r2SCAN shifted to the HSE06 gap predicts that MnK$_3$N$_3$ (C2/m) has a refractive index at 589 nm (at 30° from c) of 1.95, a refractive index at 589 nm (along b) of 2.39 and a refractive index at 589 nm (at 45° from a) of 2.80.

r2SCAN shifted to the HSE06 gap+SOC predicts that Bi3BO6 (Pnma) has a refractive index at 589 nm (along a) of 2.47, a refractive index at 589 nm (along b) of 2.58 and a refractive index at 589 nm (along c) of 2.45.